Pt$_{2}$TiZrSi$_{2}$ (010) (Pmc2$_{1}$), 14.9-Å-thick slab
functional: HSE
remark: doubtful: it includes the strain energy of another functional's geometry
surface formation energy: 2.5 J/m²

Si$_{8}$Ge$_{3}$Sn$_{5}$ (P1), substitutional C on the Sn site (next to 1 Ge and 3 Si), 1 in every 10 substituted
functional: PET-OMat-S (machine-learned potential)
substitutional energy: 2.0 eV

NaBC (P63/mmc), Sr substituting for Na, 7.14% Sr
functional: HSE
theoretical maximum gap around the Fermi energy: 1.478 eV
theoretical occupied-unoccupied gap: 0.000 eV

stannite ZnCu$_{2}$GeTe$_{4}$, substitutional Sn on the Te site, 1 in every 16 substituted
functional: r2SCAN+rVV10
substitutional energy: 1.5 eV